First-principles data

1. C₁₀H₁₀F₂O₆ (P-1): r2SCAN+rVV10 shortest H–O bond length 0.97 angstrom, shortest C–H bond length 1.08 angstrom, shortest C–O bond length 1.20 angstrom, shortest C–F bond length 1.36 angstrom
2. Co₂HTeO₆ (P1): r2SCAN+U shortest H–O bond length 0.98 angstrom, shortest Co–O bond length 1.88 angstrom, shortest Te–O bond length 1.89 angstrom
3. Y2Pd3Sn5 (Cmc21): r2SCAN shortest Pd–Sn bond length 2.65 angstrom, shortest Y–Pd bond length 2.88 angstrom, shortest Y–Sn bond length 3.17 angstrom
4. Ga₄Ru₅W (P4/mmm): r2SCAN shortest Ru–Ga bond length 2.55 angstrom, shortest W–Ru bond length 2.65 angstrom